Computed values

Task: estimate the rev-vdW-DF2 result for the reaction Ni(CH2CHCH2)(Cp)* → Ni(cyclo[CCHCHCHCH])(CH2CHCH2)* + H* on Al/Ni-terminated NiAl(110) precovered with 4.3 C2H5 per nm² (0.94 nm² cell) (remark: this method missed its lab check on clean surfaces' barriers; the layer rearranges into a higher form than its reference, and a lower one may exist).
Answer: activation barrier from the adsorbed reactant 1.11 eV, energy of the transition state relative to the gas-phase reactant 0.73 eV and energy of the transition state less that on the clean surface, both relative to the gas 0.54 eV

Task: estimate the PBEsol ΔSCF on HSE06 geometries result for an N atom (bonded to 1 N at 1.43 Å and 2 Si at 1.72 to 1.74 Å; 3.5 Å from the defect's centre; 3.0 Å into the amorphous Si3N4 from the interface) at interstitial O (charge 0; 0.5 Å into the amorphous Si3N4 from the interface) in a stack of SiO2-on-Si3N4 structure (remark: atoms' shifts narrowly missed their lab check; one small model of the interface).
Answer: core-level N 1s binding-energy shift (relative to the mean line inside the amorphous Si3N4 without the defect) 1.03 eV, initial-state part of the N 1s shift (relative to the mean line inside the amorphous Si3N4 without the defect) 0.84 eV and final-state (screening) part of the N 1s shift (relative to the mean line inside the amorphous Si3N4 without the defect) 0.19 eV